Calculated properties

| crystal | symmetry | case | functional | remark | result |
|---|---|---|---|---|---|
| IrPTe | P2$_{1}$3 | free holes | HSE06 with spin–orbit coupling | - | Seebeck coefficient α for a doping density of 1e+18/cm³ at 300 K 512 μV/K; Seebeck coefficient α for a doping density of 1e+19/cm³ at 300 K 316 μV/K; Seebeck coefficient α for a doping density of 1e+20/cm³ at 300 K 141 μV/K; Seebeck coefficient α for a doping density of 1e+21/cm³ at 300 K 48 μV/K |
| CuRhS2 | R-3m | electrons | HSE06 with spin–orbit coupling | - | Seebeck coefficient α for a doping density of 1e+18/cm³ at 300 K -520 μV/K; Seebeck coefficient α for a doping density of 1e+19/cm³ at 300 K -323 μV/K; Seebeck coefficient α for a doping density of 1e+20/cm³ at 300 K -145 μV/K; Seebeck coefficient α for a doping density of 1e+21/cm³ at 300 K -43 μV/K |
| YAgP$_{2}$S$_{6}$ | P$\bar{3}$1c | conduction-band electrons | HSE06 with spin–orbit coupling | - | Seebeck coefficient α for a doping density of 1e+18/cm³ at 300 K -659 μV/K; Seebeck coefficient α for a doping density of 1e+19/cm³ at 300 K -461 μV/K; Seebeck coefficient α for a doping density of 1e+20/cm³ at 300 K -262 μV/K; Seebeck coefficient α for a doping density of 1e+21/cm³ at 300 K -73 μV/K |
| Zn$_{2}$ScSbO$_{6}$ | R3 | free holes | HSE06 with spin–orbit coupling | - | Seebeck coefficient α for a doping density of 1e+18/cm³ at 300 K 760 μV/K; Seebeck coefficient α for a doping density of 1e+19/cm³ at 300 K 561 μV/K; Seebeck coefficient α for a doping density of 1e+20/cm³ at 300 K 364 μV/K; Seebeck coefficient α for a doping density of 1e+21/cm³ at 300 K 171 μV/K |
| CuZn$_{2}$AlSe$_{4}$ | I$\bar{4}$2m | free holes | r2SCAN with spin–orbit coupling | - | Seebeck coefficient α for a doping density of 1e+18/cm³ at 300 K 514 μV/K; Seebeck coefficient α for a doping density of 1e+19/cm³ at 300 K 324 μV/K; Seebeck coefficient α for a doping density of 1e+20/cm³ at 300 K 174 μV/K; Seebeck coefficient α for a doping density of 1e+21/cm³ at 300 K 86 μV/K |
| ReTe2 | P-1 | holes | r2SCAN with spin–orbit coupling | The undoped crystal's own electrons and holes change the coefficient by 10 μV/K or more up to 10¹⁹ per cm³ at 600 K and up to 10²⁰ at 900 K, and the second set's often at heavier doping and lower temperature too. Those values hang on the gap, and on giving electrons and holes the same relaxation time. r2SCAN usually makes a gap too narrow. HSE06 gives these bands a gap of 0.81 eV | Seebeck coefficient α for a doping density of 1e+18/cm³ at 300 K 557 μV/K; Seebeck coefficient α for a doping density of 1e+19/cm³ at 300 K 360 μV/K; Seebeck coefficient α for a doping density of 1e+20/cm³ at 300 K 174 μV/K; Seebeck coefficient α for a doping density of 1e+21/cm³ at 300 K 34 μV/K |
| YbCdGe | P-62m | holes | r2SCAN with spin–orbit coupling | The undoped crystal's own electrons and holes change the coefficient by 10 μV/K or more up to 10²¹ per cm³ at 300 K, up to 10²¹ at 600 K and up to 10²¹ at 900 K, and the second set's often at heavier doping and lower temperature too. Those values, of which some even have their sign reversed, hang on the overlap, and on giving electrons and holes the same relaxation time. r2SCAN can close a real gap | Seebeck coefficient α for a doping density of 1e+18/cm³ at 300 K -109 μV/K; Seebeck coefficient α for a doping density of 1e+19/cm³ at 300 K -108 μV/K; Seebeck coefficient α for a doping density of 1e+20/cm³ at 300 K -104 μV/K; Seebeck coefficient α for a doping density of 1e+21/cm³ at 300 K -66 μV/K |
| Tl$_{2}$Hg$_{2}$PdCl$_{8}$ | C2/m | free holes | HSE06 with spin–orbit coupling | - | Seebeck coefficient α for a doping density of 1e+18/cm³ at 300 K 618 μV/K; Seebeck coefficient α for a doping density of 1e+19/cm³ at 300 K 419 μV/K; Seebeck coefficient α for a doping density of 1e+20/cm³ at 300 K 219 μV/K; Seebeck coefficient α for a doping density of 1e+21/cm³ at 300 K 37 μV/K |
| SrAgSeF | P4/nmm | conduction-band electrons | HSE06 with spin–orbit coupling | - | Seebeck coefficient α for a doping density of 1e+18/cm³ at 300 K -338 μV/K; Seebeck coefficient α for a doping density of 1e+19/cm³ at 300 K -156 μV/K; Seebeck coefficient α for a doping density of 1e+20/cm³ at 300 K -44 μV/K |
| Na$_{5}$Hf$_{2}$F$_{13}$ | C2/m | free holes | HSE06 with spin–orbit coupling | The holes are so heavy that they may hop rather than move in bands, which the calculation assumes | Seebeck coefficient α for a doping density of 1e+18/cm³ at 300 K 785 μV/K; Seebeck coefficient α for a doping density of 1e+19/cm³ at 300 K 586 μV/K; Seebeck coefficient α for a doping density of 1e+20/cm³ at 300 K 388 μV/K; Seebeck coefficient α for a doping density of 1e+21/cm³ at 300 K 186 μV/K |
| NaY(PO$_{4}$)F | C2/m | free holes | HSE06 with spin–orbit coupling | The holes are so heavy that they may hop rather than move in bands, which the calculation assumes | Seebeck coefficient α for a doping density of 1e+18/cm³ at 300 K 814 μV/K; Seebeck coefficient α for a doping density of 1e+19/cm³ at 300 K 616 μV/K; Seebeck coefficient α for a doping density of 1e+20/cm³ at 300 K 418 μV/K; Seebeck coefficient α for a doping density of 1e+21/cm³ at 300 K 222 μV/K |
| Bi$_{4}$SiSe$_{7}$ | P$\bar{3}$m1 | conduction-band electrons | HSE06 with spin–orbit coupling | - | Seebeck coefficient α for a doping density of 1e+18/cm³ at 300 K -265 μV/K; Seebeck coefficient α for a doping density of 1e+19/cm³ at 300 K -109 μV/K; Seebeck coefficient α for a doping density of 1e+20/cm³ at 300 K -37 μV/K |
| Sb$_{2}$SeS$_{2}$ | C2/m | conduction-band electrons | HSE06 with spin–orbit coupling | - | Seebeck coefficient α for a doping density of 1e+18/cm³ at 300 K -479 μV/K; Seebeck coefficient α for a doping density of 1e+19/cm³ at 300 K -288 μV/K; Seebeck coefficient α for a doping density of 1e+20/cm³ at 300 K -124 μV/K; Seebeck coefficient α for a doping density of 1e+21/cm³ at 300 K -15 μV/K |
| Sr$_{2}$Sb$_{2}$O$_{2}$Se$_{3}$ | C2/m | free holes | HSE06 with spin–orbit coupling | - | Seebeck coefficient α for a doping density of 1e+18/cm³ at 300 K 410 μV/K; Seebeck coefficient α for a doping density of 1e+19/cm³ at 300 K 219 μV/K; Seebeck coefficient α for a doping density of 1e+20/cm³ at 300 K 82 μV/K; Seebeck coefficient α for a doping density of 1e+21/cm³ at 300 K 31 μV/K |
| HoSF | P4/nmm | holes | HSE06 | - | Seebeck coefficient α for a doping density of 1e+18/cm³ at 300 K 570 μV/K; Seebeck coefficient α for a doping density of 1e+19/cm³ at 300 K 373 μV/K; Seebeck coefficient α for a doping density of 1e+20/cm³ at 300 K 185 μV/K; Seebeck coefficient α for a doping density of 1e+21/cm³ at 300 K 38 μV/K |
| BeZnSn2As4 | I-4 | holes | HSE06 with spin–orbit coupling | - | Seebeck coefficient α for a doping density of 1e+18/cm³ at 300 K 392 μV/K; Seebeck coefficient α for a doping density of 1e+19/cm³ at 300 K 221 μV/K; Seebeck coefficient α for a doping density of 1e+20/cm³ at 300 K 93 μV/K; Seebeck coefficient α for a doping density of 1e+21/cm³ at 300 K 36 μV/K |
| zirconium diarsenide | Pnma | conduction-band electrons | HSE06 with spin–orbit coupling | - | Seebeck coefficient α for a doping density of 1e+18/cm³ at 300 K -6 μV/K; Seebeck coefficient α for a doping density of 1e+19/cm³ at 300 K -6 μV/K; Seebeck coefficient α for a doping density of 1e+20/cm³ at 300 K -8 μV/K; Seebeck coefficient α for a doping density of 1e+21/cm³ at 300 K -13 μV/K |
| Ba$_{2}$Bi$_{2}$O$_{2}$S$_{3}$ | C2/m | free holes | r2SCAN with spin–orbit coupling | - | Seebeck coefficient α for a doping density of 1e+18/cm³ at 300 K 497 μV/K; Seebeck coefficient α for a doping density of 1e+19/cm³ at 300 K 305 μV/K; Seebeck coefficient α for a doping density of 1e+20/cm³ at 300 K 150 μV/K; Seebeck coefficient α for a doping density of 1e+21/cm³ at 300 K 51 μV/K |
| AgCdAlTe$_{3}$ | Cm | free holes | HSE06 with spin–orbit coupling | - | Seebeck coefficient α for a doping density of 1e+18/cm³ at 300 K 445 μV/K; Seebeck coefficient α for a doping density of 1e+19/cm³ at 300 K 261 μV/K; Seebeck coefficient α for a doping density of 1e+20/cm³ at 300 K 124 μV/K; Seebeck coefficient α for a doping density of 1e+21/cm³ at 300 K 23 μV/K |
| Ba$_{2}$SrWO$_{6}$ | R$\bar{3}$ | conduction-band electrons | HSE06 with spin–orbit coupling | - | Seebeck coefficient α for a doping density of 1e+18/cm³ at 300 K -585 μV/K; Seebeck coefficient α for a doping density of 1e+19/cm³ at 300 K -388 μV/K; Seebeck coefficient α for a doping density of 1e+20/cm³ at 300 K -199 μV/K; Seebeck coefficient α for a doping density of 1e+21/cm³ at 300 K -62 μV/K |
| AgAuP$_{3}$ | C2/m | conduction-band electrons | r2SCAN with spin–orbit coupling | The undoped crystal's own electrons and holes change the coefficient by 10 μV/K or more up to 10¹⁸ per cm³ at 300 K, up to 10¹⁹ at 600 K and up to 10¹⁹ at 900 K, and the second set's often at heavier doping and lower temperature too. Those values hang on the gap, and on giving electrons and holes the same relaxation time. r2SCAN usually makes a gap too narrow. HSE06 gives these bands a gap of 0.56 eV | Seebeck coefficient α for a doping density of 1e+18/cm³ at 300 K -340 μV/K; Seebeck coefficient α for a doping density of 1e+19/cm³ at 300 K -172 μV/K; Seebeck coefficient α for a doping density of 1e+20/cm³ at 300 K -45 μV/K |
| Al2BiAs | I-42d | holes | HSE06 with spin–orbit coupling | - | Seebeck coefficient α for a doping density of 1e+18/cm³ at 300 K 403 μV/K; Seebeck coefficient α for a doping density of 1e+19/cm³ at 300 K 228 μV/K; Seebeck coefficient α for a doping density of 1e+20/cm³ at 300 K 102 μV/K; Seebeck coefficient α for a doping density of 1e+21/cm³ at 300 K 32 μV/K |
| CaSn$_{2}$O$_{5}$ | P$\bar{1}$ | free holes | r2SCAN with spin–orbit coupling | - | Seebeck coefficient α for a doping density of 1e+18/cm³ at 300 K 743 μV/K; Seebeck coefficient α for a doping density of 1e+19/cm³ at 300 K 544 μV/K; Seebeck coefficient α for a doping density of 1e+20/cm³ at 300 K 348 μV/K; Seebeck coefficient α for a doping density of 1e+21/cm³ at 300 K 164 μV/K |
| SnNb$_{3}$S$_{6}$ | P6$_{3}$/mcm | conduction-band electrons | HSE06 with spin–orbit coupling | - | Seebeck coefficient α for a doping density of 1e+18/cm³ at 300 K 10 μV/K; Seebeck coefficient α for a doping density of 1e+19/cm³ at 300 K 10 μV/K; Seebeck coefficient α for a doping density of 1e+20/cm³ at 300 K 10 μV/K; Seebeck coefficient α for a doping density of 1e+21/cm³ at 300 K 14 μV/K |